Within r2SCAN + spin-orbit coupling, lutetium(III) fluoride (No. 164) is found to have a valence spin splitting of 0.00 meV, a valence spin splitting coefficient α of 0.00 eV Å, a conduction spin splitting of 0.00 meV and a conduction spin splitting coefficient α of 0.00 eV Å.

Ti<sub>3</sub>Pt<sub>4</sub>In (No. 51) was studied in r2SCAN meta-GGA, where its states at Fermi level with spin-orbit coupling equals 0.66 per eV per atom.

Within r2SCAN meta-GGA, LaCrPuO<sub>6</sub> (No. 163) is found to have a net moment of 0.56 μB per atom.

NiPuBr6 (C2/m) was studied in HSE06 hybrid DFT, where its calculated band gap equals 1.85 eV.

Within r2SCAN meta-GGA, Hf2Ni2Pt (P4/mbm) is found to have a states at Fermi level with spin-orbit coupling of 0.73 per eV per atom and a cohesive energy with spin-orbit coupling of 6.02 eV/atom.

Nb5VRu4 (C2/m) was studied in r2SCAN meta-GGA, where its elastic constant (C44) equals 103 GPa, its elastic constant (C55) equals 92.3 GPa, its elastic constant (C66) equals 83.4 GPa, its elastic constant (C15) equals -7.8 GPa, its elastic constant (C25) equals 6.4 GPa and its elastic constant (C35) equals 3.9 GPa.

ScPtZn<sub>2</sub> (No. 225) was studied in r2SCAN meta-GGA, where its unscreened plasma energy of free electrons equals 5.35 eV, its lowest plasmon equals 15.06 eV, its sunlight absorbed by an opaque piece equals 46 %, its daylight through a 10 nm film equals 27 % and its mean interband ε2 from 800 to 2500 nm equals 10.

HfTaCr (No. 74) was studied in r2SCAN meta-GGA, where its sizes of spin moments (with spin-orbit coupling, Cr) equals 2.17 μB.

BaRu2O6 (P-31m) was studied in r2SCAN meta-GGA, where its elastic constant (C11) equals 203 GPa, its elastic constant (C12) equals 113 GPa, its elastic constant (C13) equals 60.7 GPa, its elastic constant (C33) equals 103 GPa, its elastic constant (C44) equals 34.2 GPa and its elastic constant (C15) equals 14.8 GPa.

Within r2SCAN meta-GGA, Ca<sub>2</sub>CoSn<sub>8</sub> (No. 123) is found to have a mean Bader basin volume (Ca) of 14.1 Å³, a mean Bader basin volume (Co) of 15.2 Å³ and a mean Bader basin volume (Sn) of 28.3 Å³.

Within r2SCAN meta-GGA, SrCaCu<sub>2</sub> (No. 38) is found to have an elastic constant (C44) of 23.2 GPa, an elastic constant (C55) of 21.8 GPa and an elastic constant (C66) of 18.3 GPa.

Ba2CaUO6 (C2/m) was studied in r2SCAN + spin-orbit coupling, where its valence spin splitting equals 0.00 meV, its valence spin splitting coefficient α equals 0.00 eV Å, its conduction spin splitting equals 0.00 meV and its conduction spin splitting coefficient α equals 0.00 eV Å.

Within r2SCAN+rVV10, Ba<sub>2</sub>U<sub>3</sub>S<sub>8</sub> (No. 12) is found to have an energy of formation of -1.98 eV per atom.

Within r2SCAN+rVV10, C<sub>8</sub>H<sub>18</sub>O<sub>12</sub>U (No. 2) is found to have an elastic constant (C24) of 3.4 GPa, an elastic constant (C25) of 1.8 GPa, an elastic constant (C26) of 1.1 GPa, an elastic constant (C34) of 4.7 GPa, an elastic constant (C35) of 2.5 GPa and an elastic constant (C36) of 2.6 GPa.

Pd<sub>2</sub>Ag<sub>5</sub> (No. 12) was studied in r2SCAN meta-GGA, where its permittivity at 633 nm (ε1) equals -7.2 and its permittivity at 633 nm (ε2) equals 12.

Within r2SCAN meta-GGA, CsTl2GaF6 (R-3m) is found to have a nearest neighbours (Ga–F) of 1.90 Å, a nearest neighbours (Tl–F) of 2.70 Å and a nearest neighbours (Cs–F) of 2.97 Å.